Computed values

[HSE] SbAsAg2Se4 (P2/m): calculated band-gap energy = 0.0 eV
[GGA-PBEsol] double perovskite Ba2MgUO6, neutral vacancy on the Ba sublattice, pure-element reservoirs, 40-atom supercell: formation enthalpy = 8.4 eV
[N12] V3Ga2C (P4132), Si incorporated on the Ga sublattice, substituted fraction x = 1/8: calculated energy gap between occupied and unoccupied states = 0.000 eV
[r2SCAN+rVV10] chalcopyrite MgSiAs2 (I-42d), Au incorporated on the Si sublattice, substituted fraction x = 1/8: substitutional energy = 2.6 eV
[PET-MAD-S 1.6 (machine-learned potential)] Cu5Zn2Al (I4/mmm), (100) surface, 7.4 Å film: surface formation energy = 1.6 J m-2
[r2SCAN+rVV10+SOC] HfMoN (P4/nmm), (101) surface, 8.8 Å film: surface formation energy = 3.7 J m-2
[HSE] PbS(11-20) (P63/mmc), 8.1 Å thick film: electron affinity χ = 3.3 eV; vs measured: PbS (Fm-3m): electron affinity = 4.6 eV (300 K)
[HISS] Ir2In3, (0001) film, about 11 Å thick, with Cd for the outermost In: density of states within about 0.2 eV of the Fermi energy = 0.308 states/eV per atom